DFT results

vdW-DF3-opt1 predicts that orthorhombic SrNiPtZn2 (#63) (remark: doubtful) has a density of states within about 0.2 eV of the Fermi level of 0.347 states/eV per atom.